amorphous InGaZnO4 (cooled at 3 K/ps), Zn atom (bonded to 4 O; 2.26 Å from the defect) at interstitial H (charge +1; as a hydroxyl; nearest metals Zn at 2.3 Å, Ga at 2.4 Å, Zn at 2.4 Å, In at 2.6 Å and Zn at 2.7 Å); r2SCAN (remark: not checked against measurements; a learned potential made the glass; without the cell's charged background, about 0.2 eV higher per unit of positive charge; with the core hole its sign may differ); initial-state Zn 1s binding-energy shift (relative to its element's mean in the defect-free film): -0.47 eV; initial-state Zn 1s binding-energy shift (relative to the same atom without the defect): 0.13 eV